DFT results

| Formula | Symmetry | Case | Functional | Remark | net magnetization [μB/atom] |
|---|---|---|---|---|---|
| Co2CuAl4 | C2/m, No. 12 | - | MS-B86bl | - | 0.3 |
| RuCu4Ag4 | I4/mmm, No. 139 | - | SOGGA11 | - | 0.0 |
| PdCoFe4 | P4/mmm, No. 123 | - | GGA-PBEsol | - | 2.1 |
| CsCuF3 | P4/mbm, No. 127 | - | GGA-PBEsol | - | 0.0 |
| K2Pd2CoS4 | Fmmm, No. 69 | AFM, alternating (010) planes | GGA-PBEsol | - | 0.0 |
| VNbO4 | P-4m2, No. 115 | - | GGA-PBEsol | - | 0.3 |
| Cr2NbVO8 | Pmmm | on the lattice of Ti2NbVO8 | GGA-PBEsol | - | 0.5 |
| MnFeGe | Pmmn, No. 59 | P = 6 GPa | HSE06 hybrid DFT | - | 2.2 |
| MnCoSi | I4mm | - | AM05 | - | 0.7 |
| CoRhNi10 | I4/mmm, No. 139 | sheared by +1.5% between the [001] and [110] axes | GGA-PBEsol | - | 0.7 |
| Fe2Co3Sn | P-3m1, No. 164 | - | r2SCAN meta-GGA | - | 1.8 |
| Fe5Pb | P-3m1, No. 164 | in the ferromagnetic phase | mBEEF | - | 2.2 |
| SrMnZnP | P4/nmm, No. 129 | - | HISS | - | 1.2 |
| Cr3Ge5Se2Te6 | Cm | - | r2SCAN meta-GGA | - | 0.8 |
| Rh3Co2 | Cmmm | - | HSE06 hybrid DFT | - | 1.5 |
| CeAu2In | Fm-3m | - | optPBE-vdW | doubtful: the run may have ended in a false, metastable or unconverged electronic or spin state | 0.0 |
| LaCoZn3 | Pm-3m, No. 221 | P = 15 GPa | r2SCAN meta-GGA | doubtful | 0.1 |
| NiPt2Cu3 | Pmmm | - | PBEsol+SOC | - | 0.2 |
| B2 TiCo | Pm-3m, No. 221 | - | HSE06 hybrid DFT | doubtful | 0.5 |
| NbMnAl | P63/mmc, No. 194 | - | HSE06 hybrid DFT | - | 0.9 |
| Fe9Al2Ga | C2/m | C2/m order | SOGGA | - | 1.5 |
| UCo2In | Fm-3m, No. 225 | - | r²SCAN+SOC | doubtful | 0.1 |
| CoRu7 | Fm-3m, No. 225 | fixed CoNi7 cell | optB86b-vdW | - | 0.0 |
| Ba2RuNbO6 | P4/mmm, No. 123 | P4/mmm-type order, 33% pairs of dissimilar atoms | GGA-PBEsol | - | 0.1 |
| TiMnTe4 | P-3m1, No. 164 | biaxial ε_∥ = -1.5%, (0001) plane | rev-vdW-DF2+SOC | - | 0.4 |
| MoO2 | Pa-3, No. 205 | - | r²SCAN+SOC | - | 0.7 |
| Mg2NiGaO6 | R3 | on the lattice of Mg2PtGaO6 | GGA-PBEsol | - | 0.1 |
| KNaMnH6 | P4/nmm, No. 129 | - | AM05 | - | 0.3 |
| CoAu4Ni2Cu | P4mm, No. 99 | - | GGA-PBEsol | - | 0.3 |
| SrCa2Ni9 | R-3m, No. 166 | - | GGA-PBEsol | - | 0.2 |
| MnCo3Pt2Ni2 | P-4m2 | at 8 GPa | r2SCAN meta-GGA | - | 1.4 |
| Mn2CoFe3 | Cmmm, No. 65 | - | r2SCAN meta-GGA | - | 2.7 |